Simulation summary

## Ag2IrMg3 (Cmmm, no. 65)
r2SCAN meta-GGA results
electrons per atom (filled shells, Ir 5d): 8.7
band centre from the Fermi level (filled shells, Ir 5d): -2.27 eV
electrons per atom (filled shells, Ag 4d): 9.9
band centre from the Fermi level (filled shells, Ag 4d): -5.45 eV

## Ta10Ga6C (P-31m)
r2SCAN meta-GGA results
electrons per atom (filled shells, C 2p): 3.3
band centre from the Fermi level (filled shells, C 2p): -4.37 eV

## Ba2Cu3F14Sr (C2/c, no. 15)
r2SCAN meta-GGA results
electrons per atom (filled shells, Ba 5p): 6.0
band centre from the valence band top (filled shells, Ba 5p): -10.49 eV
electrons per atom (filled shells, Cu 3d): 8.8
band centre from the valence band top (filled shells, Cu 3d): -3.68 eV
electrons per atom (filled shells, F 2p): 5.7
band centre from the valence band top (filled shells, F 2p): -3.47 eV

## CoGaGe (Pnma)
r2SCAN meta-GGA results
electrons per atom (filled shells, Ge 4s): 1.3
band centre from the Fermi level (filled shells, Ge 4s): -9.37 eV
electrons per atom (filled shells, Ge 4p): 2.8
band centre from the Fermi level (filled shells, Ge 4p): -4.31 eV

## Sc4CoNi2Rh (R-3m)
r2SCAN meta-GGA results
electrons per atom (filled shells, Rh 4d): 8.4
band centre from the Fermi level (filled shells, Rh 4d): -2.99 eV

## La6NPd2 (P21/c, no. 14)
r2SCAN meta-GGA results
electrons per atom (filled shells, N 2p): 3.9
band centre from the Fermi level (filled shells, N 2p): -3.24 eV

## open-framework Si (Si24) (Cmcm)
r2SCAN meta-GGA results
electrons per atom (filled shells, Si 3p): 2.8
band centre from the valence band top (filled shells, Si 3p): -3.71 eV

## CoCr3O24P6Te2 (P1, no. 1)
r²SCAN+U results
electrons per atom (filled shells, Co 3d): 7.2
band centre from the valence band top (filled shells, Co 3d): -2.38 eV
electrons per atom (filled shells, Cr 3d): 4.0
band centre from the valence band top (filled shells, Cr 3d): -2.57 eV
electrons per atom (filled shells, P 3p): 1.0
band centre from the valence band top (filled shells, P 3p): -5.97 eV

## Ba3O9Rh2 (R-3c, no. 167)
r2SCAN meta-GGA results
electrons per atom (filled shells, Ba 5p): 5.9
band centre from the valence band top (filled shells, Ba 5p): -10.71 eV
electrons per atom (filled shells, Rh 4d): 6.5
band centre from the valence band top (filled shells, Rh 4d): -4.58 eV
electrons per atom (filled shells, O 2p): 4.9
band centre from the valence band top (filled shells, O 2p): -2.31 eV

## FeO6Sc2V (P1, no. 1)
r²SCAN+U results
electrons per atom (filled shells, Fe 3d): 6.1
band centre from the valence band top (filled shells, Fe 3d): -3.51 eV
electrons per atom (filled shells, Sc 3d): 1.2
band centre from the valence band top (filled shells, Sc 3d): -4.39 eV
electrons per atom (filled shells, V 3d): 2.9
band centre from the valence band top (filled shells, V 3d): -3.79 eV

## Lu7YO12 (I212121)
r2SCAN meta-GGA results
electrons per atom (filled shells, Lu 5d): 1.2
band centre from the valence band top (filled shells, Lu 5d): -2.56 eV
electrons per atom (filled shells, Lu 4f): 14
band centre from the valence band top (filled shells, Lu 4f): -1.61 eV
electrons per atom (filled shells, Y 4d): 1.2
band centre from the valence band top (filled shells, Y 4d): -2.52 eV

## AgGa7Mg2 (P-4m2, no. 115)
r2SCAN meta-GGA results
electrons per atom (filled shells, Ag 4d): 9.7
band centre from the Fermi level (filled shells, Ag 4d): -5.70 eV
electrons per atom (filled shells, Ga 4s): 1.1
band centre from the Fermi level (filled shells, Ga 4s): -6.81 eV
electrons per atom (filled shells, Ga 4p): 2.4
band centre from the Fermi level (filled shells, Ga 4p): -3.81 eV